Hf2H4SeS3 [Cm] by rVV10 (remark: doubtful: the cell and its end members may not have kept one structure) => E_mix (ref. HfH2Se2 and HfH2S2, both C2/m) 0.157 meV atom⁻¹